First-principles data

crystal, space group, system, method, remark, result
Mg8N23PSc8Sn8, "P1, triclinic", -, LDA, -, calculated largest E_g near the Fermi energy 1.941 eV; calculated HOMO-LUMO gap 1.941 eV
AsKNa2S4, "I-42m, tetragonal", -, r²SCAN+D3(BJ)-ATM, -, calculated largest E_g near the Fermi energy 2.325 eV; calculated HOMO-LUMO gap 2.325 eV
orthorhombic S2Si, -, "Pb(Si) defect, doped with 10% lead", mBJ, doubtful, calculated largest E_g near the Fermi energy 2.159 eV
Al4In2P3Sb3, "P3m1, trigonal", -, HSE06, -, calculated largest E_g near the Fermi energy 0.355 eV; calculated HOMO-LUMO gap 0.355 eV